First-principles data

[linear response in r2SCAN] LaGa2 in P6/mmm: electron-phonon coupling constant λ (r2SCAN) = 0.71